Simulation summary

MgAg2Au (Fm-3m) by PET-OMAD-S (machine-learned potential) => lowest optical phonon at the zone centre (negative if imaginary) 110.3 cm⁻¹
In3Al3AsSb5 (Pm) by PET-OMAD-S (machine-learned potential) => lowest optical phonon at the zone centre (negative if imaginary) 30.02 cm⁻¹
1T-SnSe2 (P-3m1) by rev-vdW-DF2 => lowest optical phonon at the zone centre (negative if imaginary) 119.5 cm⁻¹
TaW (Cmmm) by LDA => lowest optical phonon at the zone centre (negative if imaginary) 146.7 cm⁻¹